We ran SCAN on Ge2O8SiSn in Immm, orthorhombic (-2.4% biaxial strain in the (010) plane) and found that its computed band gap Eg is 3.08 eV.
We ran LDA on HfO6RuSn2 in I4/m, tetragonal and found that its computed band gap Eg is 0.00 eV.
We ran PBE+D3(BJ) on MoSTe in R3m, rhombohedral and found that its computed band gap Eg is 0.35 eV.
We ran RPBE on Bi3S2SbTe4 in Cm, monoclinic (remark: doubtful: so small a gap may close between the k-points) and found that its computed band gap Eg is 0.09 eV.
When BrGa2Sb in Cm, monoclinic is calculated with PBEsol, the computed band gap Eg is 0.60 eV.
We ran PBE on Mn3Pd in Pmm2 and found that its computed band gap Eg is 0.00 eV.
When MoReS4 in P-6m2, hexagonal (at 1 GPa) is calculated with rVV10, the computed band gap Eg is 0.00 eV.
When MoNbO5 in Amm2, orthorhombic (on the lattice of VMoO5) is calculated with HSE06, the computed band gap Eg is 0.00 eV.
Measurements on HfO2 (monoclinic, P21/c) find a band gap of 5.7 eV. We ran GW (G0W0@PBE) on t-HfO2 and found that its computed band gap Eg is 6.33 eV.
We ran HSE06@PBE on alumotantite (AlO4Ta) (+2% uniaxial strain along [010]) and found that its computed band gap Eg is 5.21 eV.
When Ga3O6Sc in R3, rhombohedral is calculated with r2SCAN, the computed band gap Eg is 4.13 eV.
We ran SCAN on Ga2LaO6Y in R32, rhombohedral and found that its computed band gap Eg is 4.10 eV.
When Co7Ru in Cmm2, orthorhombic is calculated with PBE, the computed band gap Eg is 0.00 eV.
When HfO8Zr3 in P-4m2, tetragonal (+2.25% biaxial strain in the (001) plane, other dimensions held) is calculated with HSE06@PBE, the computed band gap Eg is 5.79 eV.
When B4OsRu in Pmm2, orthorhombic (-1% biaxial strain in the (001) plane) is calculated with PBE, the computed band gap Eg is 0.00 eV.
In the lab, unstrained CaF2 (Fm-3m) shows a band gap of 12.0 eV (298 K). We ran r2SCAN on α-CaF2 (+1.5% uniaxial strain along [110], other dimensions held) and found that its computed band gap Eg is 7.86 eV.